crystal  symmetry  case  theory  result
ZrNi₂Al₅  I4/mmm, No. 139  -  PBEsol+DMFT  largest long-lived d-shell local moment in the paramagnetic state 0.041 μB; largest instantaneous d-shell magnetic moment 0.923 μB; m*/m_band 1.075
VCo₄Ga₃  Cmcm, No. 63  pressure: 2.5 GPa  PBEsol+DMFT  largest long-lived d-shell local moment in the paramagnetic state 0.340 μB; largest instantaneous d-shell magnetic moment 1.794 μB; m*/m_band 1.619
W₂CoNi₄Cu  P4/mmm, No. 123  -  PBEsol+DMFT  largest long-lived d-shell local moment in the paramagnetic state 0.302 μB; largest instantaneous d-shell magnetic moment 1.492 μB; m*/m_band 1.211
Co₂Cu₄Al  C2/m, No. 12  -  PBEsol+DMFT  largest long-lived d-shell local moment in the paramagnetic state 0.468 μB; largest instantaneous d-shell magnetic moment 1.474 μB; m*/m_band 1.645
Ti₄Pd₂Si₃Ge  Amm2, No. 38  -  PBEsol+DMFT  largest long-lived d-shell local moment in the paramagnetic state 0.151 μB; largest instantaneous d-shell magnetic moment 1.650 μB; m*/m_band 1.194
Cs₂MnI₆  Fm3̄m, No. 225  -  PBEsol+DMFT  largest long-lived d-shell local moment in the paramagnetic state 3.782 μB; largest instantaneous d-shell magnetic moment 3.946 μB
HfNiSi₃  P2/m, No. 10  (100) in-plane biaxial strain of -1.6%  PBEsol+DMFT  largest long-lived d-shell local moment in the paramagnetic state 0.005 μB; largest instantaneous d-shell magnetic moment 0.942 μB; m*/m_band 1.018
Co₇Ag  P6̄m2, No. 187  -  PBEsol+DMFT  largest long-lived d-shell local moment in the paramagnetic state 1.015 μB; largest instantaneous d-shell magnetic moment 1.677 μB; m*/m_band 2.845